Calculations on the etch step (*N)2(*NH)SiH + HF(g) + HF(g) → (*N)2SiHF···*NH2 + HF(g) (HF adding across the Si-N back bond (to *NH), with a second HF as the proton's relay) on β-Si$_3$N$_4$(0001) with surface Si-H and NH densities of 6.0 and 6.0 nm⁻² (1.50 nm² cell) with r²SCAN+rVV10 yield a Si-F distance at the transition state (a bond that the reaction forms) of 2.29 Å, a F-H distance at the transition state (a bond that the reaction forms) of 1.05 Å, a N-H distance at the transition state (a bond that the reaction forms) of 1.04 Å, a F-H distance at the TS (shorter of the two bonds cleaved) of 1.26 Å and a F···H distance in the TS, longer of the two bonds that break of 1.91 Å.